Computed values

r2SCAN+SOC run on Ti2Pd3Te8Se2 in P3m1, Nb substituting for Ti (next to 3 Se and 3 Te), 1 in 6 (remark: doubtful: it includes the strain energy of another functional's geometry) finished: energy of substitution = 1.3 eV
HSE06+D3(BJ) run on tetradymite-type Bi₂Te₂Se, Cd(Bi), 1 out of 14 (remark: doubtful: it includes the strain energy of another functional's geometry) finished: energy of substitution = 0.5 eV
DFT (LDA) run on ordered SnS₀.₈Se₁.₂ in P3m1, In(Sn) (site 4 of 5), 1 out of 15 (remark: doubtful: it includes the strain energy of another functional's geometry) finished: energy of substitution = 0.4 eV
DFT-HSE06 run on ytterbium nickel borocarbide in I4/mmm, Ge(C), 1 out of 5 finished: energy of substitution = 2.2 eV
DFT-HSE06 run on Zn₃Cd₂SSe₄ in R3m, Mg(Cd) (next to 3 S and 1 Se), 1 out of 8 finished: energy of substitution = -1.5 eV
DFT-PBEsol run on Ni2Ge in P63/mmc, Zr substituting for Ni (14-fold site), 1 in 24 finished: energy of substitution = -0.3 eV
DFT-r2SCAN run on PdRh₂Mg₆ in P3̄m1, Zn(Mg) (next to 3 Mg, 1 Pd and 3 Rh), 1 out of 24 finished: energy of substitution = -0.1 eV
DFT-r2SCAN run on Pb₂Tl₂Se₃ in P1̄, In(Pb), 1 out of 8 (remark: doubtful: it includes the strain energy of another functional's geometry) finished: energy of substitution = 0.6 eV
mBEEF run on AlFeGe in I4mm, Sb(Ge), 1 out of 9 (remark: doubtful: it includes the strain energy of another functional's geometry) finished: energy of substitution = 1.3 eV
DFT-r2SCAN run on Sr2GeTe4 in Ama2, I substituting for Te (site 3 of 3), 1 in 16 finished: energy of substitution = 0.0 eV
AM05 run on BiAgSrSe₃ in P2₁/m, Hf(Bi), 1 out of 4 (remark: doubtful: it includes the strain energy of another functional's geometry) finished: energy of substitution = -1.7 eV
DFT-HSE06 run on ordered Mg₀.₃₇₅Zn₀.₆₂₅O in R3m, Sb(Mg) (site 3 of 3), 1 out of 9 (remark: doubtful: it includes the strain energy of another functional's geometry) finished: energy of substitution = 6.6 eV
DFT (LDA) run on Sn₂Ni₂Sb in P1̄, Bi(Sb), 1 out of 6 (remark: doubtful: it includes the strain energy of another functional's geometry) finished: energy of substitution = 0.5 eV
DFT-r2SCAN run on AlZn₃La₂Ge₄ in C222, Ni(Ge) (site 1 of 3), 1 out of 12 finished: energy of substitution = -0.7 eV
PET-OMat-S (machine-learned potential) run on MoTaV₂S₈ in P6̄m2, I(S) (site 4 of 4), 1 out of 24 (remark: doubtful: it includes the strain energy of another functional's geometry) finished: energy of substitution = 0.7 eV
mBEEF run on Ni₄CoSi₁₀ in C2/m, Ge(Si) (site 1 of 5), 1 out of 30 (remark: doubtful: it includes the strain energy of another functional's geometry) finished: energy of substitution = 0.3 eV
DFT-r2SCAN run on Co₇Zr₄Ge₆ in Im3̄m, Sr(Zr), 1 out of 8 finished: energy of substitution = 2.5 eV
r2SCAN+rVV10 run on RhIrY₂ in P4/mmm, Au(Rh), 1 out of 8 finished: energy of substitution = 0.0 eV
DFT-r2SCAN run on HgSbP in P3m1, Ge(Sb), 1 out of 9 (remark: doubtful: it relaxed to a cell whose proportions differ from the given one's by over 8%) finished: energy of substitution = -0.1 eV
DFT-r2SCAN run on MnS in Cmc21, Cl substituting for S, 1 in 16 (remark: doubtful: it includes the strain energy of another functional's geometry) finished: energy of substitution = 1.5 eV
r2SCAN+D3(BJ)-ATM run on SnSr₂Se₄ in Ama2, P(Se) (4-fold site), 1 out of 16 finished: energy of substitution = 2.6 eV
DFT (LDA) run on fergusonite YNbO4 in C2/c, Ga substituting for Nb, 1 in 4 (remark: doubtful: it includes the strain energy of another functional's geometry) finished: energy of substitution = 8.7 eV
BLYP run on Ni₂ZrSi₂ in I4/mmm, Fe(Ni), 1 out of 10 (remark: doubtful: it includes the strain energy of another functional's geometry) finished: energy of substitution = 0.5 eV
DFT-PBEsol run on Al₅ZnS₈ in F4̄3m, P(S) (next to 3 Al and 1 Zn), 1 out of 32 (remark: doubtful) finished: energy of substitution = 0.6 eV
DFT (LDA) run on infinite-layer CuCaO₂, Cd(Cu), 1 out of 8 (remark: doubtful: it includes the strain energy of another functional's geometry) finished: energy of substitution = 0.3 eV
MACE-MPA-0 (machine-learned potential) run on La₄O in R3̄m, Cl(O), 1 out of 7 finished: energy of substitution = 2.8 eV
r2SCAN+SOC run on BaPtSnGe2 in I4mm, Ag substituting for Pt, 1 in 5 (remark: doubtful: it includes the strain energy of another functional's geometry) finished: energy of substitution = 1.4 eV
DFT-PBEsol run on CaZnIn5 in P4/mmm, Hf substituting for Ca, 1 in 4 finished: energy of substitution = 1.5 eV
DFT-PBEsol run on ZnMg₅ in Pmmm, Cd(Zn), 1 out of 12 finished: energy of substitution = -0.1 eV
DFT-PBEsol run on HgCd₃S₃Se in R3m, Bi(Hg), 1 out of 4 (remark: doubtful: two programs disagree under PBEsol) finished: energy of substitution = 1.0 eV
PET-MAD-S 1.6 (machine-learned potential) run on 1T-TiSe2 in P-3m1, Sn substituting for Se, 1 in 18 (remark: doubtful: it includes the strain energy of another functional's geometry) finished: energy of substitution = 2.6 eV
DFT-r2SCAN run on FeIrCaGe₂ in I4̄m2, Zn(Fe), 1 out of 5 finished: energy of substitution = 0.0 eV